| Compound | Space group | Functional | Remark | Energy of mixing from CoCu4 and CoFe4 in the R-3m structure [meV/atom] |
|---|---|---|---|---|
| CoFe2Cu2 | P2/m | AM05 | doubtful: it includes the strain energy of another functional's geometry | 79.8 |